First-principles data

(0001) Fe4Mn3 surface [R-3m, rhombohedral], 11.2 Å film / r²SCAN (remark: doubtful: it includes the strain energy of another functional's geometry) / surface energy: 3.27 J m-2
Hf2CN [R-3m], (11-20) surface, 4.8 Å film / GGA-PBE (remark: doubtful: it includes the strain energy of another functional's geometry) / surface energy: 3.46 J m-2
(100) BiNaS2 surface [Fdd2, orthorhombic], 8.1 Å film / revTPSS (remark: doubtful: it includes the strain energy of another functional's geometry) / surface energy: 0.33 J m-2
(111) PdTe2 surface [Pa-3, cubic], 11.4 Å film / GGA-PBE (remark: doubtful: it includes the strain energy of another functional's geometry) / surface energy: 0.43 J m-2
ZrTiCu2 [P4/mmm], (110) surface, 8.9 Å film / GGA-PBEsol (remark: doubtful: it includes the strain energy of another functional's geometry) / surface energy: 2.02 J m-2
(001) B20 CoGe surface, 9.3 Å film / MACE-MPA-0 (machine-learned potential) / surface energy: 1.27 J m-2
(110) zinc-blende InN surface, 14.1 Å film / PET-OMAD-S (machine-learned potential) / surface energy: 1.45 J m-2
CuGaSSe [Cc], (010) surface, 7.8 Å film / LDA (remark: doubtful: it includes the strain energy of another functional's geometry) / surface energy: 0.58 J m-2